Calculated properties

Q: What does PBE0 give for cubic Nb₂OsRe (space group #225)?
A: The magnetic moment is 0.0 μB/atom.